Within optPBE-vdW, Sr substituting for La in Na2LaBiTe4 (P2/m) (1 in 4) (remark: doubtful: it includes the strain energy of another functional's geometry) is found to have a substitution energy E_sub of 1.3 eV.
Within PBEsol, the Br_Se defect (site 1 of 4) in Zn₃In₂Se₆ (R3) (1 in 18) is found to have a substitution energy E_sub of 0.7 eV.
Within HSE06, the Hg_Al defect in 3R-copper aluminum oxide (1 in 7) (remark: doubtful: it includes the strain energy of another functional's geometry) is found to have a substitution energy E_sub of 9.8 eV.
The Lu_U defect in UAu₂Al₂ (Cmme) (1 in 6) was studied in SOGGA11 (remark: not the ground state), where its substitution energy E_sub equals -3.4 eV.
Within HSE06, B substituting for O in La2Y2Ge2O (I4/mmm) (1 in 5) is found to have a substitution energy E_sub of 6.0 eV.
The Au_Pd defect (site 1 of 2) in Pd₂In (Pnma) (1 in 16) was studied in LDA (remark: doubtful: it includes the strain energy of another functional's geometry), where its substitution energy E_sub equals 0.3 eV.
In substituting for Ga in SrGaSi (P-6m2) (1 in 8) was studied in r2SCAN (remark: doubtful), where its substitution energy E_sub equals 0.5 eV.
Within r2SCAN, Hf substituting for Ti in TiTa2Sb (P42/mmc) (1 in 8) is found to have a substitution energy E_sub of 0.2 eV.
Within LDA, the Al_Hg defect in mercury polonide (P3₁21) (1 in 12) (remark: doubtful) is found to have a substitution energy E_sub of -0.1 eV.
The Si_As defect in InAsS (P2₁/m) (1 in 8) was studied in r2SCAN-L (remark: doubtful: it includes the strain energy of another functional's geometry), where its substitution energy E_sub equals 0.7 eV.
Within PBEsol, the Si_Ga defect in Ba₂Pt₅Ga₄ (Fmmm) (1 in 12) is found to have a substitution energy E_sub of -0.2 eV.
Within optB86b-vdW, the Bi_Sn defect in tin ditelluride (P6₃mc) (1 in 8) (remark: doubtful: it includes the strain energy of another functional's geometry) is found to have a substitution energy E_sub of 0.1 eV.
Within PBEsol, the Si_In defect in MgZr₄InC₂ (P-6m2) (1 in 4) is found to have a substitution energy E_sub of 0.1 eV.
Within PET-OMAD-S (machine-learned potential), the Ga_Al defect in L12 titanium trialuminide (1 in 48) is found to have a substitution energy E_sub of -0.1 eV.
Within r2SCAN, the Te_Ti defect in ramsdellite titanium dioxide (1 in 16) is found to have a substitution energy E_sub of 7.8 eV.
Within PBEsol, the Zn_Ga defect (site 1 of 4) in Ga₄Al₄NP₇ (P1) (1 in 8) (remark: doubtful: it relaxed to a cell whose proportions differ from the given one's by over 8%) is found to have a substitution energy E_sub of 1.0 eV.
Au substituting for Ta in 2H-TaSe2 (P63/mmc) (1 in 8) was studied in HSE06+D3(BJ), where its substitution energy E_sub equals 3.2 eV.
The Al_Zn defect in Mg₅AgZn₂ (Fmmm) (1 in 8) was studied in r2SCAN (remark: doubtful), where its substitution energy E_sub equals 0.5 eV.
The Ir_Pt defect in LaPtAl (Pnma) (1 in 8) was studied in r2SCAN, where its substitution energy E_sub equals 0.6 eV.
Within r2SCAN, Zn substituting for Al in TaW6Al (P4/mmm) (1 in 4) is found to have a substitution energy E_sub of 1.1 eV.
The Se_P defect in YPt₃P (Pm) (1 in 6) was studied in MS-B86bl (remark: doubtful: it includes the strain energy of another functional's geometry), where its substitution energy E_sub equals 1.9 eV.
Within vdW-DF2, the Ag_Pt defect in Ir₃Pt (C2/m) (1 in 9) (remark: doubtful: it includes the strain energy of another functional's geometry) is found to have a substitution energy E_sub of 0.5 eV.
Lu substituting for W in WAl5 (P6322) (1 in 8) was studied in LDA (remark: doubtful: it includes the strain energy of another functional's geometry), where its substitution energy E_sub equals 0.8 eV.
The Lu_Sc defect (15-fold site) in Sc₅Si₃ (P6₃/mcm) (1 in 30) was studied in r2SCAN+SOC (remark: doubtful: it includes the strain energy of another functional's geometry), where its substitution energy E_sub equals 0.1 eV.